formula & symmetry & method & heat of formation [eV per atom] \\
\hline
NiSc$_{7}$Br$_{12}$ & R-3 & r2SCAN+rVV10 & -1.70 \\
TiIrPt$_{2}$ & P4/mmm & r2SCAN meta-GGA & -0.86 \\
6H-RbMgF$_{3}$ & - & r2SCAN+rVV10 & -3.59 \\
LaSc$_{17}$Ir$_{6}$O$_{36}$ & P1 & r2SCANh & -3.06 \\